Calculated properties

Within r2SCAN+rVV10 with HSE06 band edges + a hydrogenic model with r2SCAN's band mass, the point defect Li_i in wurtzite CdS (growth conditions chosen to minimise the dopant's formation energy, Li chemical potential -1.48 eV referenced to the element) (remark: a lower state may be missing; not checked against measurements) is found to have a defect formation energy ΔHD,q (q = 0, EF = EV) of 1.01 eV.
Within r2SCAN with HSE06 band edges, Gd on Al's site in Al8SbAs7 (F-43m) (an ordered alloy, on the 16e site with 4 As neighbours at a mean 2.48 Å, in the growth that favours it most, with chemical potentials relative to the elements of -2.36 eV for Gd and 0 eV for Al) (remark: the guest's 4f shell is frozen; not checked against measurements) is found to have a defect formation energy ΔHD,q (q = 0, EF = EV) of 1.86 eV and a defect formation energy at mid-gap of 1.86 eV.
The point defect Mo_i in tetragonal perovskite BaTiO3 (chemical potentials referenced to the elemental phases) was studied in HSE06 (remark: the perfect host is probably unstable at 0 K; a lower state may be missing; a hybrid suits this metal reservoir poorly; not checked against measurements), where its defect formation energy ΔHD,q (q = +2, EF = EV) equals 0.21 eV.
Within r2SCAN+rVV10 with HSE06 band edges, the point defect La_Pb in galena (PbS) (at the chemical-potential limit giving the lowest formation energy, Δμ(La) = -4.32 eV, Δμ(Pb) = 0 eV (elemental references)) (remark: not checked against measurements) is found to have a defect formation energy ΔHD,q (q = +1, EF = EV) of -0.49 eV and a defect formation energy at mid-gap of -0.09 eV.
The point defect Pb_Nb in B-Nb2O5 (at the chemical-potential limit giving the lowest formation energy, Δμ(Pb) = -2.11 eV, Δμ(Nb) = -7.36 eV (elemental references)) was studied in r2SCAN with HSE06 band edges (remark: not checked against measurements), where its defect formation energy ΔHD,q (q = +1, EF = EV) equals 2.27 eV, its defect formation energy ΔHD,q (q = -1, EF = EV) equals 4.73 eV, its defect formation energy ΔHD,q (q = -2, EF = EV) equals 8.13 eV, its defect formation energy ΔHD,q (q = -3, EF = EV) equals 11.10 eV and its defect formation energy at mid-gap equals 2.70 eV.
The point defect Pt_Sb in rhombohedral Sb2Te3 (at the chemical-potential limit giving the lowest formation energy, Δμ(Pt) = -1.14 eV, Δμ(Sb) = -0.23 eV (elemental references)) was studied in r2SCAN+rVV10 with HSE06 band edges (remark: an unsure finite-size correction; not checked against measurements), where its defect formation energy ΔHD,q (q = +1, EF = EV) equals 1.07 eV.
Na on Cd's site in Mg3CdTe4 (P-43m) (an ordered alloy, in the growth that favours it most, with chemical potentials relative to the elements of -1.67 eV for Na and -0.94 eV for Cd) was studied in r2SCAN+rVV10 with HSE06 band edges (remark: not checked against measurements), where its defect formation energy ΔHD,q (q = +1, EF = EV) equals 1.65 eV, its defect formation energy ΔHD,q (q = -1, EF = EV) equals 1.92 eV and its defect formation energy at mid-gap equals 0.55 eV.
The point defect Bi_Si in zircon-type HfSiO4 (at the chemical-potential limit giving the lowest formation energy, Δμ(Bi) = -1.72 eV, Δμ(Si) = -7.1 eV (elemental references)) was studied in r2SCAN with HSE06 band edges (remark: not converged with the cell's size; not checked against measurements), where its defect formation energy ΔHD,q (q = +1, EF = EV) equals 2.33 eV, its defect formation energy ΔHD,q (q = -1, EF = EV) equals 7.71 eV, its defect formation energy ΔHD,q (q = -2, EF = EV) equals 14.04 eV, its defect formation energy ΔHD,q (q = -3, EF = EV) equals 20.37 eV and its defect formation energy at mid-gap equals 4.09 eV.
Interstitial Cl in ZrSiO4 (I41/amd) (in the growth that favours it most, with chemical potentials relative to the elements of -1.2 eV for Cl) was studied in r2SCAN with HSE06 band edges (remark: a lower state may be missing; not checked against measurements), where its defect formation energy ΔHD,q (q = +2, EF = EV) equals 3.24 eV, its defect formation energy ΔHD,q (q = +1, EF = EV) equals 4.61 eV, its defect formation energy ΔHD,q (q = 0, EF = EV) equals 7.19 eV, its defect formation energy ΔHD,q (q = -1, EF = EV) equals 9.76 eV, its defect formation energy ΔHD,q (q = -2, EF = EV) equals 15.65 eV and its defect formation energy at mid-gap equals 6.54 eV.
The point defect K_i in ordered Ga0.5Al0.5Sb (P-4m2) (ordered alloy, at the chemical-potential limit that minimizes the defect formation energy, μ_K = -1.03 eV referenced to the element) was studied in r2SCAN+rVV10 with HSE06 band edges + a hydrogenic model with r2SCAN's band mass (remark: a lower state may be missing; not checked against measurements), where its defect formation energy ΔHD,q (q = 0, EF = EV) equals 2.67 eV.
Within r2SCAN with HSE06 band edges, the point defect Ni_Zn in ordered Mg0.125Zn0.875Se (F-43m) (ordered alloy, site 24g, 4 × Se at ⟨d⟩ = 2.46 Å, defect-favouring growth conditions, Δμ(Ni) = -0.33 eV and Δμ(Zn) = -1.31 eV vs. the elements) (remark: not checked against measurements) is found to have a defect formation energy ΔHD,q (q = +1, EF = EV) of 0.19 eV, a defect formation energy ΔHD,q (q = 0, EF = EV) of 0.52 eV, a defect formation energy ΔHD,q (q = -1, EF = EV) of 2.43 eV, a defect formation energy ΔHD,q (q = -2, EF = EV) of 5.71 eV and a defect formation energy at mid-gap of 0.52 eV.
Within r2SCAN with HSE06 band edges, the point defect Mn_Nb in ferroelectric LiNbO3 (at the chemical-potential limit giving the lowest formation energy, Δμ(Mn) = -4.14 eV, Δμ(Nb) = -7.55 eV (elemental references)) (remark: not checked against measurements) is found to have a defect formation energy ΔHD,q (q = +2, EF = EV) of -0.14 eV, a defect formation energy ΔHD,q (q = +1, EF = EV) of 1.00 eV, a defect formation energy ΔHD,q (q = 0, EF = EV) of 2.36 eV, a defect formation energy ΔHD,q (q = -1, EF = EV) of 3.87 eV, a defect formation energy ΔHD,q (q = -2, EF = EV) of 7.20 eV and a defect formation energy ΔHD,q (q = -3, EF = EV) of 10.82 eV.
Within r2SCAN with HSE06 band edges, the point defect Ir_C in Si2CN4 (Aea2) (growth conditions Δμ_Ir = 0 eV and Δμ_C = 0 eV, measured from the elemental solids or gases) (remark: the host itself is unstable; the chemical potentials are unsure; not converged with the cell's size; not checked against measurements) is found to have a defect formation energy ΔHD,q (q = +2, EF = EV) of 3.38 eV, a defect formation energy ΔHD,q (q = +1, EF = EV) of 3.49 eV, a defect formation energy ΔHD,q (q = 0, EF = EV) of 5.18 eV, a defect formation energy ΔHD,q (q = -1, EF = EV) of 7.74 eV, a defect formation energy ΔHD,q (q = -2, EF = EV) of 11.84 eV and a defect formation energy at mid-gap of 4.85 eV.
The point defect K_i in B4C (Cm) (growth conditions chosen to minimise the dopant's formation energy, K chemical potential -0.59 eV referenced to the element) was studied in r2SCAN with HSE06 band edges (remark: a lower state may be missing; not checked against measurements), where its defect formation energy ΔHD,q (q = +1, EF = EV) equals 8.90 eV, its defect formation energy ΔHD,q (q = 0, EF = EV) equals 11.50 eV and its defect formation energy at mid-gap equals 10.80 eV.
The point defect W_i in cristobalite-like GeSe2 (I-42d) (chemical potentials referenced to the elemental phases) was studied in HSE06 (remark: a lower state may be missing; a hybrid suits this metal reservoir poorly; not checked against measurements), where its defect formation energy ΔHD,q (q = -1, EF = EV) equals 4.99 eV, its defect formation energy ΔHD,q (q = -2, EF = EV) equals 6.74 eV, its defect formation energy ΔHD,q (q = -3, EF = EV) equals 8.67 eV and its defect formation energy ΔHD,q (q = -4, EF = EV) equals 10.91 eV.
The point defect C_i in rhombohedral YOF (growth conditions chosen to minimise the dopant's formation energy, C chemical potential 0 eV referenced to the element) was studied in r2SCAN with HSE06 band edges (remark: a lower state may be missing; an unsure finite-size correction; not checked against measurements), where its defect formation energy ΔHD,q (q = -4, EF = EV) equals 25.76 eV.